Computed values

1. hydroxylated anatase TiO2(001), with 4.7 terminal OH per nm², surface O atom (bonded to Ti, and to Ti of the adsorbate; accepting an H bond from O; 0.3 Å below the adsorbate-free surface's top heavy atom) beside the adsorbed product of the step O-H* + O-Ti(NMe2)3* → (O)2Ti(NMe2)2* + HNMe2 (earlier: Ti(NMe2)4 binds at O-H and loses NMe2 as HNMe2), coverage 0.78 per nm²: r2SCAN ΔSCF on r2SCAN+rVV10 geometries (remark: its lab check passed, but had no case like this; the real surface's full reconstruction is left out; the product may have lower forms) core-level O 1s binding energy (from the vacuum level of the adsorbate-free surface, calibrated to one measured line) 535.86 eV, core-level O 1s binding-energy shift (relative to the substrate's own line) 0.21 eV, initial-state part of the O 1s shift (relative to the substrate's own line) -0.03 eV, final-state (screening) part of the O 1s shift (relative to the substrate's own line) 0.24 eV
2. gallium nitride, defect pair of arsenic substituting for nitrogen and arsenic substituting for nitrogen, in its lowest form at each charge: r²SCAN (remark: not checked against measurements) lowest principal value of the elastic dipole (positive if it expands the crystal) (charge 0) 41.0 eV, middle principal value of the elastic dipole (positive if it expands the crystal) (charge 0) 41.9 eV, highest principal value of the elastic dipole (positive if it expands the crystal) (charge 0) 44.2 eV
3. beta-silicon nitride, boron substituting for silicon, charge -1, Cs symmetry: PBEsol at r2SCAN's lattice mean distance from B to 4 N neighbours (for the defect's B) 1.608 Å
4. SiClCH₃* → CH₃* + SiCl* over the Si-terminated (011) facet of RhSi (MnP-type structure, b < a < c): harmonic transition-state theory on r2SCAN+rVV10//rev-vdW-DF2 (remark: the same calculation in rev-vdW-DF2 missed its lab check on barriers) log10 of the forward rate constant in s⁻¹ (200 °C) 2.7, log10 of the forward rate constant in s⁻¹ (300 °C) 4.5, log10 of the forward rate constant in s⁻¹ (400 °C) 5.8, log10 of the backward rate constant in s⁻¹ (300 °C, per site at unit coverages) 5.0
5. amorphous Si₂N₂O (1.7 NH₂/nm², 3.4 OH/nm², 3.4 NH/nm²), reaction N-H* + HfCp(NMe2)3 → N-Hf(C5H5)(NMe2)2* + HNMe2 (HfCp(NMe2)3 = (cyclopentadienyl)tris(dimethylamido)hafnium), 1.18 nm² cell, gas at 10 Pa: transition-state theory on ωB97M-V//r2SCAN+rVV10 (remark: r2SCAN+rVV10 missed its lab check on sticking probabilities; a lower path may exist; its edge-sharing tetrahedra may be unusually reactive; one patch of a glass that a learned potential made; the slab has a lower form; with estimated vibrations) log10 of the rate constant of the reaction from the adsorbed state in s⁻¹ (250 °C) 7.1
6. zinc-blende-type Al₀.₇₅Sc₀.₂₅N alloyed with Ge, with cation-site fractions of 12.5% Ge and 4.17% compensating vacancies, stress-free, one quasi-random Al28Sc12Ge6N48 cell: PBEsol (remark: not checked against measurements) energy relative to the wurtzite phase 85.8 meV per formula unit
7. gallium arsenide, defect pair of a gallium vacancy and oxygen substituting for arsenic, in its lowest form at each charge: DD-r2SCAN lowest principal value of the elastic dipole (positive if it expands the crystal) (charge -1, Fermi level at the valence band top) -20.6 eV, middle principal value of the elastic dipole (positive if it expands the crystal) (charge -1, Fermi level at the valence band top) -15.3 eV, highest principal value of the elastic dipole (positive if it expands the crystal) (charge -1, Fermi level at the valence band top) -5.5 eV
8. Mo3/Cu(100), unreacted with the surface: r2SCAN+rVV10 (remark: this method missed its lab check) energy of the heaped or upright form less the flat-lying form 1.71 eV
9. dissociative electron attachment to gas-phase SiHF yielding SiF⁻ + H: r2SCAN-D4//ωB97X-D3(BJ) (remark: not checked against measurements) thermochemical threshold energy at 0 K 1.99 eV
10. surface obtained by adsorbing 1.5 HCl per nm² on the bare (111) face of bixbyite-structured Y₂O₃, 1.94 nm² cell: r2SCAN+rVV10 highest occupied level of the slab's upper half (relative to vacuum) -6.17 eV, lowest unoccupied level of the slab's upper half (relative to vacuum) -1.71 eV
11. gas-phase reaction ZrCl4(SMe2) → ZrCl4 + Me2S: PBE0-D3(BJ) (remark: not checked against measurements) bond dissociation enthalpy at 298 K 76.4 kJ/mol, reaction entropy at 298 K and 1 bar 152 J/(mol K)
12. gas-phase reaction Mo(PhMe)2 → Mo(PhMe) + PhMe: r2SCAN-D4//PBE0-D3(BJ) (remark: not checked against measurements) reaction enthalpy at 298 K 354.2 kJ/mol